formula  symmetry  system  functional  remark  result
Ag8AuPt2  C2/m  -  EAM (force field)  without LO-TO splitting  top zone-centre optical mode 178 cm⁻¹
Ti2W  I4/mmm  neutral Ti-on-W antisite, 27-atom cell, Ti-rich  r2SCAN+rVV10+SOC  doubtful: it includes the strain energy of another functional's geometry  energy of formation 0.01 eV